{"compound": "CaO₄Ti₂", "space_group": "Cmcm", "method": "rev-vdW-DF2", "density of states within about 0.4 eV of the Fermi level [states/eV per atom]": 0.416}
{"compound": "Li₂Na₂PbSb₂", "system": "film, in (101̄1) orientation,, about 8 Å thick (on the ordered crystal's own axes), with Cu for the outermost Li", "method": "WC", "electron affinity [eV]": 3.32}
{"compound": "Ba₃Sr(001) slab", "space_group": "Cmcm", "system": "6.8 Å film", "method": "HSE06 hybrid DFT", "work function [eV]": 2.34}
{"compound": "PdCuAl2", "space_group": "Fm-3m", "system": "(110) surface, 12.7 Å film", "method": "DFT-LDA", "work function [eV]": 4.92}
{"compound": "BaGa₄Pd₃", "space_group": "P4/mmm", "system": "neutral vacant Ga site, 32-atom cell", "method": "HSE06 hybrid DFT", "density of states within about 0.4 eV of the Fermi level [states/eV per atom]": 0.364}
{"compound": "Pb2Sn2S3Se", "space_group": "P4mm", "system": "(110) surface, 8.8 Å film", "method": "r2SCAN meta-GGA", "electron affinity [eV]": 3.41}
{"compound": "Ti4VAl2C3", "space_group": "R3m", "system": "neutral C vacancy (site 2 of 3), 40-atom cell", "method": "r2SCAN meta-GGA", "density of states within about 0.4 eV of the Fermi level [states/eV per atom]": 0.436}
{"compound": "Au2BrI", "space_group": "P42cm", "system": "sheet, 4 layers", "method": "r²SCAN+D3(BJ)", "remark": "doubtful", "electron affinity [eV]": 2.97}
{"compound": "F₄NiSr", "system": "film, in (010) orientation,, about 7 Å thick (on the ordered crystal's own axes), with H for the outermost F", "method": "DFT (PBEsol)", "magnetic moment [μB/atom]": 0.33}
{"compound": "LaNiGe", "space_group": "P4/nmm", "system": "(100) surface, 6.3 Å film", "method": "r2SCAN meta-GGA", "calculated band gap [eV]": 0.00}
{"compound": "UCu2P2O10", "space_group": "C2/m", "system": "Cl substituting for O (site 4 of 4), 1 in 20", "method": "PBEsol+SOC", "remark": "doubtful: the moment doesn't fit the electron count, so bands are partly filled on this k-mesh", "net spin moment of the cell [μB]": 0.664, "largest spin moment on one atom [μB]": 0.529, "largest orbital moment on one atom, in size [μB]": 0.042}
{"compound": "SrPtIn", "space_group": "P-62m", "method": "r2SCAN meta-GGA", "volume [Å³/atom]": 24.4}
{"compound": "Ga₂Pd₆Sc(100) slab", "space_group": "C2/m", "system": "7.6 Å film", "method": "vdW-DF-cx", "remark": "doubtful: it includes the strain energy of another functional's geometry", "surface energy [J/m2]": 1.73}
{"compound": "AuGeLaSr", "space_group": "F4̄3m", "method": "HSE06 hybrid DFT", "density of states within about 0.4 eV of the Fermi level [states/eV per atom]": 0.230}
{"compound": "AgAu₃Ga₄Sr₂", "space_group": "P4̄m2", "system": "neutral vacant Au site (5-fold site), 30-atom cell, from the pure elements", "method": "r²SCAN+rVV10", "formation energy [eV]": 1.75}
{"compound": "AlAs₂In", "space_group": "Amm2", "system": "S-on-As substitution (next to 1 As), 1 in 18", "method": "N12", "density of states within about 0.4 eV of the Fermi level [states/eV per atom]": 0.346}
{"compound": "AlLiP₂S₆", "space_group": "C2/c", "system": "2D form, 1 layer", "method": "rev-vdW-DF2", "ionization potential [eV]": 6.67}
{"compound": "Ag₆Au₃Ni₂Rh", "space_group": "Cmmm", "method": "r2SCAN meta-GGA", "formation energy [eV/atom]": 0.15}
{"compound": "TaTi₃", "space_group": "Imm2", "method": "DFT (PBEsol)", "density of states within about 0.2 eV of the Fermi level [states/eV per atom]": 1.245, "mean Fermi velocity [10⁵ m/s]": 2.869}
{"compound": "CoSiTi", "space_group": "P6̄2m", "system": "Mg-on-Co substitution, 1 in 9", "method": "DFT (PBEsol)", "substitution energy [eV]": 1.95}
{"compound": "AgCa₂(100) slab", "space_group": "I4/mmm", "system": "9.2 Å film", "method": "DFT (PBEsol)", "remark": "doubtful", "density of states within about 0.2 eV of the Fermi level [states/eV per atom]": 0.861}
{"compound": "Mo₄NbRu₂Ti(101̄0) slab", "space_group": "R3̄m", "system": "3.8 Å film", "method": "HSE06 hybrid DFT", "calculated band gap [eV]": 0.00}
{"compound": "Al₃Hf₃PdRh₂", "space_group": "P6̄2m", "method": "r2SCAN meta-GGA", "volume [Å³/atom]": 17.0}
{"compound": "aluminium monoselenide (AlSe)", "space_group": "P6₃mc", "method": "r²SCAN+D3(BJ)", "lattice constant a [Å]": 3.739, "lattice constant c [Å]": 32.87, "density [g/cm³]": 3.537, "mean distance to the nearest neighbour [Å]": 2.441, "mean spacing of the layers [Å]": 8.217}